Crystal	Space group	System	Method	Remark	Result	experimental value
NZnZr2	P63/mmc	-	r2SCAN	-	density of states within about 0.2 eV of the Fermi level 0.396 states/eV per atom	-
magnesium oxide (MgO)	P63/m	-	GAM	-	formation energy -2.2 eV per atom	MgO (phase not stated): formation enthalpy -601.7 kJ/mol, or -3.1181 eV/atom (298 K, macrocrystalline)
AlCa3O	Pm-3m	uniaxial strain ε = +0.5% along [110]	SOGGA	doubtful: the k-mesh, or the interpolation on it, may be too coarse	volume 22 Å³ per atom	-
PbSnSeTe	Amm2	+2% biaxial strain in the (010) plane, other dimensions held	rev-vdW-DF2	-	energy relative to the unstrained cell 4.632 meV/atom; mean in-plane stress, positive in tension 1.268 GPa	-
Mg2SSe	Pmc21	-	PBEsol	-	highest zone-centre vibration of the computed cell 340.2 cm⁻¹; energy of mixing from MgSe and MgS in the P63mc structure 4.051 meV/atom	-
Pt2SSe2Te	P3m1	-	r²SCAN+rVV10	-	lattice constant a 3.763 Å; lattice constant c 10.52 Å; density 9.111 g/cm³; mean distance to the nearest neighbour 2.523 Å	-
Hf2O9Pb3Sn	P3m1	-	HSE06	-	density 9.675 g/cm³; mean distance to the nearest neighbour 2.110 Å; lattice constant a 5.829 Å; lattice constant c 7.241 Å; mean distance from the Sn site to its 6 nearest neighbours 2.066 Å	-
lanthanum sulfide (La2S3)	C2/c	-	HISS+SOC	-	calculated band gap 3.3 eV	La2S3 (phase not stated): band gap 2.91 eV